HSE06 gives a defect pair of an Al-on-Y substitution and a Zr-on-Y substitution in cubic Y2O3 (ground-state structure at each charge state q) (remark: the supercell may bias an open shell's anisotropy; not checked against measurements) a variation in defect formation energy with Fermi level at the top of the valence band, charge state +2, isotropic volume change of -1.5% of -254 meV, a variation in defect formation energy with Fermi level at the top of the valence band, charge state +2, isotropic volume change of +1.5% of 239 meV, a ΔEf at -2% biaxial strain in the (001) plane, lowest-energy defect orientation, q = +2, EF = E_VBM of -378 meV, a ΔEf at +2% biaxial strain in the (001) plane, lowest-energy defect orientation, q = +2, EF = E_VBM of 358 meV, a change in defect formation energy at -1% strain under uniaxial stress along [110] for charge state +2, most favorable orientation, Fermi level at the VBM of -85 meV and a change in defect formation energy at +1% strain under uniaxial stress along [110] for charge state +2, most favorable orientation, Fermi level at the VBM of 54 meV. HSE06 predicts that a defect pair of a La-on-Zr substitution and a N-on-O substitution in ZrSiO4 (I41/amd, no. 141) (ground-state structure at each charge state q) (remark: the pair may not be bound; the supercell may bias an open shell's anisotropy; not checked against measurements) has a variation in defect formation energy with Fermi level at the top of the valence band, charge state -1, isotropic volume change of -1.5% of 422 meV, a variation in defect formation energy with Fermi level at the top of the valence band, charge state -1, isotropic volume change of +1.5% of -413 meV, a change in defect formation energy at -2% biaxial strain in the (001) plane for charge state -1, with the Fermi level at the VBM of 777 meV, a change in defect formation energy at +2% biaxial strain in the (001) plane for charge state -1, with the Fermi level at the VBM of -679 meV, a change in defect formation energy at -1% strain under uniaxial stress along [100] for charge state -1, most favorable orientation, Fermi level at the VBM of 163 meV and a change in defect formation energy at +1% strain under uniaxial stress along [100] for charge state -1, most favorable orientation, Fermi level at the VBM of -185 meV. HSE06 gives La on Hf's site next to Y on Hf's site in HfZrO4 (Pc) (an ordered alloy, in its lowest form at each charge) (remark: not checked against measurements) a hydrostatic strain-induced shift in formation energy for charge state q = 0 at ΔV/V = -1.5% of 410 meV, a hydrostatic strain-induced shift in formation energy for charge state q = 0 at ΔV/V = +1.5% of -400 meV, a strain-induced shift in formation energy under -2% in-plane biaxial strain on (001), charge state q = 0 of 665 meV, a strain-induced shift in formation energy under +2% in-plane biaxial strain on (001), charge state q = 0 of -627 meV, a ΔE^f (q = 0, σ ∥ [100], ε = -1%) of 127 meV and a ΔE^f (q = 0, σ ∥ [100], ε = +1%) of -125 meV. HSE06 gives a Ni-on-Hf substitution in HfSiO4 (I41/amd, no. 141) (ground-state structure at each charge state q) (remark: the supercell may bias an open shell's anisotropy; not checked against measurements) a hydrostatic strain-induced shift in formation energy for charge state q = 0 at ΔV/V = -1.5% of 31 meV, a hydrostatic strain-induced shift in formation energy for charge state q = 0 at ΔV/V = +1.5% of -70 meV, a strain-induced shift in formation energy under -2% in-plane biaxial strain on (001), charge state q = 0 of -230 meV, a strain-induced shift in formation energy under +2% in-plane biaxial strain on (001), charge state q = 0 of -7 meV, a ΔE_form (-1% strain, uniaxial stress ∥ [100], q = 0, most stable orientation) of -76 meV and a ΔE_form (+1% strain, uniaxial stress ∥ [100], q = 0, most stable orientation) of -18 meV. HSE06 gives Ga on P's site in zinc-blende InP (F-43m) (in its lowest form at each charge) (remark: the spin is unsure) a hydrostatic strain-induced shift in formation energy for charge state q = 0 at ΔV/V = -1.5% of 69 meV, a hydrostatic strain-induced shift in formation energy for charge state q = 0 at ΔV/V = +1.5% of -70 meV, a formation energy shift for q = 0 under -2% in-plane biaxial strain on (001), energetically preferred orientation of -52 meV, a formation energy shift for q = 0 under +2% in-plane biaxial strain on (001), energetically preferred orientation of -142 meV, a ΔE_form (-1% strain, uniaxial stress ∥ [110], q = 0, most stable orientation) of 3 meV and a ΔE_form (+1% strain, uniaxial stress ∥ [110], q = 0, most stable orientation) of -60 meV. HSE06 gives a defect pair of a B-on-Al substitution and a Ca-on-Al substitution in wurtzite AlN (P63mc, no. 186) (ground-state structure at each charge state q) (remark: not checked against measurements) a variation in defect formation energy with Fermi level at the top of the valence band, charge state +1, isotropic volume change of -1.5% of 164 meV, a variation in defect formation energy with Fermi level at the top of the valence band, charge state +1, isotropic volume change of +1.5% of -166 meV, a change in defect formation energy at -2% biaxial strain in the (001) plane for charge state +1, with the Fermi level at the VBM of 211 meV, a change in defect formation energy at +2% biaxial strain in the (001) plane for charge state +1, with the Fermi level at the VBM of -302 meV, a change in defect formation energy at -1% strain under uniaxial stress along [100] for charge state +1, most favorable orientation, Fermi level at the VBM of -50 meV and a change in defect formation energy at +1% strain under uniaxial stress along [100] for charge state +1, most favorable orientation, Fermi level at the VBM of -96 meV. HSE06 gives a vacancy of Ga next to a vacancy of Sb in zinc-blende GaSb (F-43m) (in its lowest form at each charge) (remark: not checked against measurements) a variation in defect formation energy with Fermi level at the top of the valence band, charge state -2, isotropic volume change of -1.5% of -197 meV, a variation in defect formation energy with Fermi level at the top of the valence band, charge state -2, isotropic volume change of +1.5% of 163 meV, a ΔEf at -2% biaxial strain in the (001) plane, lowest-energy defect orientation, q = -2, EF = E_VBM of -683 meV, a change in defect formation energy at -1% strain under uniaxial stress along [110] for charge state -2, most favorable orientation, Fermi level at the VBM of -293 meV and a change in defect formation energy at +1% strain under uniaxial stress along [110] for charge state -2, most favorable orientation, Fermi level at the VBM of -35 meV. HSE06 gives Sr on Zr's site next to Ti on Zr's site in monoclinic ZrO2 (P21/c) (in its lowest form at each charge) (remark: the pair may not be bound; the supercell may bias an open shell's anisotropy; not checked against measurements) a variation in defect formation energy with Fermi level at the top of the valence band, charge state -3, isotropic volume change of -1.5% of 269 meV, a variation in defect formation energy with Fermi level at the top of the valence band, charge state -3, isotropic volume change of +1.5% of -238 meV, a change in defect formation energy at -2% biaxial strain in the (001) plane for charge state -3, with the Fermi level at the VBM of 668 meV, a change in defect formation energy at +2% biaxial strain in the (001) plane for charge state -3, with the Fermi level at the VBM of -545 meV, a change in defect formation energy at -1% strain under uniaxial stress along [100], charge state -3, Fermi level at the VBM of 180 meV and a change in defect formation energy at +1% strain under uniaxial stress along [100], charge state -3, Fermi level at the VBM of -185 meV. HSE06 gives a defect pair of substitutional As and substitutional Pt in diamond cubic Si (Fd-3m, no. 227) (ground-state structure at each charge state q) a variation in defect formation energy with Fermi level at the top of the valence band, charge state +1, isotropic volume change of -1.5% of 1 meV, a variation in defect formation energy with Fermi level at the top of the valence band, charge state +1, isotropic volume change of +1.5% of -1 meV, a ΔEf at -2% biaxial strain in the (001) plane, lowest-energy defect orientation, q = +1, EF = E_VBM of -3 meV, a ΔEf at +2% biaxial strain in the (001) plane, lowest-energy defect orientation, q = +1, EF = E_VBM of 96 meV, a change in defect formation energy at -1% strain under uniaxial stress along [110] for charge state +1, most favorable orientation, Fermi level at the VBM of 6 meV and a change in defect formation energy at +1% strain under uniaxial stress along [110] for charge state +1, most favorable orientation, Fermi level at the VBM of -37 meV. HSE06 predicts that substitutional Hg in diamond-cubic Ge (Fd-3m, no. 227) (ground-state structure at each charge state q) has a variation in defect formation energy with Fermi level at the top of the valence band, charge state -2, isotropic volume change of -1.5% of 85 meV, a variation in defect formation energy with Fermi level at the top of the valence band, charge state -2, isotropic volume change of +1.5% of -84 meV, a ΔEf at -2% biaxial strain in the (001) plane, lowest-energy defect orientation, q = -2, EF = E_VBM of -65 meV, a ΔEf at +2% biaxial strain in the (001) plane, lowest-energy defect orientation, q = -2, EF = E_VBM of -513 meV, a change in defect formation energy at -1% strain under uniaxial stress along [110] for charge state -2, most favorable orientation, Fermi level at the VBM of -102 meV and a change in defect formation energy at +1% strain under uniaxial stress along [110] for charge state -2, most favorable orientation, Fermi level at the VBM of -125 meV. HSE06 gives Si on Ga's site next to a vacancy of Ga in zinc-blende GaAs (F-43m) (in its lowest form at each charge) a variation in defect formation energy with Fermi level at the top of the valence band, charge state -2, isotropic volume change of -1.5% of -139 meV, a variation in defect formation energy with Fermi level at the top of the valence band, charge state -2, isotropic volume change of +1.5% of 120 meV, a ΔEf at -2% biaxial strain in the (001) plane, lowest-energy defect orientation, q = -2, EF = E_VBM of -415 meV, a ΔEf at +2% biaxial strain in the (001) plane, lowest-energy defect orientation, q = -2, EF = E_VBM of -147 meV, a change in defect formation energy at -1% strain under uniaxial stress along [110] for charge state -2, most favorable orientation, Fermi level at the VBM of -176 meV and a change in defect formation energy at +1% strain under uniaxial stress along [110] for charge state -2, most favorable orientation, Fermi level at the VBM of -38 meV. HSE06 gives a defect pair of a Mg-on-Si substitution and a Mg-on-Si substitution in quartz (SiO2) (P3221, no. 154) (ground-state structure at each charge state q) (remark: depends on the cell's size; not checked against measurements) a hydrostatic strain-induced shift in formation energy for charge state q = 0 at ΔV/V = -1.5% of 63 meV, a hydrostatic strain-induced shift in formation energy for charge state q = 0 at ΔV/V = +1.5% of -62 meV, a strain-induced shift in formation energy under -2% in-plane biaxial strain on (001), charge state q = 0 of 126 meV, a ΔE_form (-1% strain, uniaxial stress ∥ [100], q = 0, most stable orientation) of -41 meV and a ΔE_form (+1% strain, uniaxial stress ∥ [100], q = 0, most stable orientation) of -93 meV. HSE06 predicts that a defect pair of a Sn-on-In substitution and an In-site vacancy in CuAu-I ordered InGaAs2 (ordered alloy, lowest-energy configuration for each charge state) (remark: the spin is unsure; not checked against measurements) has a hydrostatic strain-induced shift in formation energy for charge state q = 0 at ΔV/V = -1.5% of -141 meV, a hydrostatic strain-induced shift in formation energy for charge state q = 0 at ΔV/V = +1.5% of 117 meV, a strain-induced shift in formation energy under -2% in-plane biaxial strain on (001), charge state q = 0 of -386 meV, a strain-induced shift in formation energy under +2% in-plane biaxial strain on (001), charge state q = 0 of 241 meV, a ΔE_form (-1% strain, uniaxial stress ∥ [100] of tetragonal cell, q = 0, most stable orientation) of -106 meV and a ΔE_form (+1% strain, uniaxial stress ∥ [100] of tetragonal cell, q = 0, most stable orientation) of 43 meV. HSE06 gives a defect pair of an As-on-N substitution and a P-on-N substitution in wurtzite GaN (ground-state structure at each charge state q) (remark: not checked against measurements) a variation in defect formation energy with Fermi level at the top of the valence band, charge state +1, isotropic volume change of -1.5% of 577 meV, a variation in defect formation energy with Fermi level at the top of the valence band, charge state +1, isotropic volume change of +1.5% of -562 meV, a change in defect formation energy at -2% biaxial strain in the (001) plane for charge state +1, with the Fermi level at the VBM of 1048 meV, a change in defect formation energy at +2% biaxial strain in the (001) plane for charge state +1, with the Fermi level at the VBM of -886 meV, a change in defect formation energy at -1% strain under uniaxial stress along [100] for charge state +1, most favorable orientation, Fermi level at the VBM of 123 meV and a change in defect formation energy at +1% strain under uniaxial stress along [100] for charge state +1, most favorable orientation, Fermi level at the VBM of -185 meV. HSE06 gives a defect pair of an Al-on-In substitution and a Mo-on-In substitution in bixbyite In2O3 (Ia-3, no. 206) (ground-state structure at each charge state q) (remark: the supercell may bias an open shell's anisotropy; not checked against measurements) a variation in defect formation energy with Fermi level at the top of the valence band, charge state +1, isotropic volume change of -1.5% of -254 meV, a variation in defect formation energy with Fermi level at the top of the valence band, charge state +1, isotropic volume change of +1.5% of 242 meV, a ΔEf at -2% biaxial strain in the (001) plane, lowest-energy defect orientation, q = +1, EF = E_VBM of -343 meV, a change in defect formation energy at -1% strain under uniaxial stress along [110] for charge state +1, most favorable orientation, Fermi level at the VBM of -78 meV and a change in defect formation energy at +1% strain under uniaxial stress along [110] for charge state +1, most favorable orientation, Fermi level at the VBM of 42 meV.